With rev-vdW-DF2, we obtain for the loss of one H atom from adsorbed CH2C(CH)CH2 to the Ru(10-11) surface, leaving CH2C(C)CH2* and H* (remark: not checked against measurements) a surface reaction energy ΔE, each adsorbate in its own cell of -0.55 eV.
Calculations on the bond scission HCOOH(a) → CHOH(a) + O(a) on Mo(110) with an ethylbenzene adlayer of 1.7 molecules/nm² (1.75 nm² cell, PhEt: ethylbenzene) with r2SCAN+rVV10//rev-vdW-DF2 (remark: not checked against measurements; the search may have missed a lower arrangement of the layer) yield a surface reaction energy ΔE, each adsorbate in its own cell of -1.15 eV.